Within DFT-r2SCAN, orthorhombic GeInPd2 (C222, No. 21) is found to have a longest distance from Pd to its first shell of neighbours of 3.036 Å.
orthorhombic CoFe3NiPd (Amm2, No. 38) (+0.75% uniaxial strain along [001]) was studied in DFT-PBEsol, where its longest distance from Pd to its first shell of neighbours equals 2.600 Å and its mean transverse strain equals -0.297 %.
Pd2Ni2SiGe3 (Pm) (+1% biaxial strain in the (001) plane) was studied in DFT-PBEsol, where its longest distance from Pd to its first shell of neighbours equals 2.982 Å and its strain normal to the (001) plane equals -1.207 %.
orthorhombic PdPtSi2 (Pmn2_1, No. 31) (-1% biaxial strain in the (010) plane) was studied in DFT-r2SCAN, where its longest distance from Pd to its first shell of neighbours equals 2.909 Å and its strain normal to the (010) plane equals 1.014 %.
Within DFT-PBEsol, Co3Pd (Imm2) is found to have a longest distance from Pd to its first shell of neighbours of 2.569 Å.
CoPdNi2Si8 (Cm) (+0.8% biaxial strain in the (001) plane) was studied in DFT-r2SCAN, where its longest distance from Pd to its first shell of neighbours equals 2.495 Å and its strain normal to the (001) plane equals -0.873 %.
orthorhombic AsPdSe (Immm, No. 71) (at 20 GPa) was studied in PBE+D3(BJ), where its longest distance from Pd to its first shell of neighbours equals 2.731 Å and its change in volume equals -12.74 %.
Within DFT-PBEsol, monoclinic Ni5Pd3 (Pm, No. 6) (+1.2% biaxial strain in the (001) plane) is found to have a longest distance from Pd to its first shell of neighbours of 2.764 Å and a strain normal to the (001) plane of -1.133 %.
Within DFT-r2SCAN, Pd3P (Pnma) (-0.8% uniaxial strain along [010]) is found to have a longest distance from Pd to its first shell of neighbours of 2.578 Å and a mean transverse strain of 0.282 %.
monoclinic Ag2PdSn (Pm, No. 6) (+2% biaxial strain in the (001) plane) was studied in DFT-PBE, where its longest distance from Pd to its first shell of neighbours equals 3.190 Å and its strain normal to the (001) plane equals -2.131 %.
Within DFT (LDA), RuPdZn2 (Pmm2) (+0.5% biaxial strain in the (010) plane) is found to have a longest distance from Pd to its first shell of neighbours of 2.788 Å and a strain normal to the (010) plane of -0.454 %.
Within DFT (LDA), PtPd2NiSi4 (Pm) (+2% biaxial strain in the (001) plane) is found to have a longest distance from Pd to its first shell of neighbours of 2.876 Å and a strain normal to the (001) plane of -2.046 %.
monoclinic Ni2PdPtSi4 (Pm, No. 6) (+1.5% uniaxial strain along [010]) was studied in DFT-PBE, where its longest distance from Pd to its first shell of neighbours equals 2.826 Å and its mean transverse strain equals -0.574 %.
Within DFT-PBE, orthorhombic GeNi3PdSi (Pmma, No. 51) (at 3 GPa) is found to have a longest distance from Pd to its first shell of neighbours of 2.795 Å and a change in volume of -1.679 %.
Within DFT-PBEsol, PdPtSn2 (Pmn21) is found to have a longest distance from Pd to its first shell of neighbours of 3.157 Å.
Within DFT-PBEsol, orthorhombic FeMnNi3Pd3 (Pmmm, No. 47) (at 1.5 GPa) is found to have a longest distance from Pd to its first shell of neighbours of 2.688 Å and a change in volume of -0.737 %.
Within DFT-PBEsol, monoclinic Ge2NiPd (P2_1/m, No. 11) (-2.25% uniaxial strain along [010]) is found to have a longest distance from Pd to its first shell of neighbours of 2.903 Å and a mean transverse strain of 0.970 %.
monoclinic CoNiO4Pd2 (P2/m, No. 10) (-4.5% uniaxial strain along [001]) was studied in DFT-PBEsol, where its longest distance from Pd to its first shell of neighbours equals 1.947 Å and its mean transverse strain equals 1.889 %.
Within rev-vdW-DF2, monoclinic PdPtSSe3 (P2_1, No. 4) (+3% uniaxial strain along [010]) is found to have a longest distance from Pd to its first shell of neighbours of 2.482 Å and a mean transverse strain of -1.374 %.
PtPdGe2 (P21/m) (-3% uniaxial strain along [010]) was studied in DFT-PBEsol, where its longest distance from Pd to its first shell of neighbours equals 3.011 Å and its mean transverse strain equals 1.250 %.
Pt3Pd (Cmmm) was studied in DFT-PBEsol, where its longest distance from Pd to its first shell of neighbours equals 2.769 Å.
FePtPdNi (Pmmm) was studied in DFT-PBE, where its longest distance from Pd to its first shell of neighbours equals 2.727 Å.
Within DFT-PBEsol, PdSb2 (C2/c) (-1.2% biaxial strain in the (001) plane) is found to have a longest distance from Pd to its first shell of neighbours of 2.586 Å and a strain normal to the (001) plane of 1.364 %.
monoclinic GePd2Si (P2_1/m, No. 11) (+0.75% uniaxial strain along [010]) was studied in DFT-PBE, where its longest distance from Pd to its first shell of neighbours equals 3.118 Å.
Within DFT-PBE, PdSn4 (Ccce) is found to have a longest distance from Pd to its first shell of neighbours of 2.841 Å.
orthorhombic In3Ni2Pd (Cmmm, No. 65) (at 12 GPa) was studied in DFT-r2SCAN, where its longest distance from Pd to its first shell of neighbours equals 2.675 Å and its change in volume equals -8.145 %.
monoclinic PdSSe (P2_1/c, No. 14) (-2.4% biaxial strain in the (010) plane) was studied in DFT-PBEsol, where its longest distance from Pd to its first shell of neighbours equals 2.419 Å and its strain normal to the (010) plane equals 5.205 %.
Within DFT-r2SCAN, Pt3PdGe2Si2 (Pm) (-0.8% uniaxial strain along [100]) is found to have a longest distance from Pd to its first shell of neighbours of 2.960 Å and a mean transverse strain of 0.261 %.
MnP-type PdSi (Pnma) (+0.75% biaxial strain in the (001) plane) was studied in DFT-PBE, where its longest distance from Pd to its first shell of neighbours equals 2.924 Å and its strain normal to the (001) plane equals -0.736 %.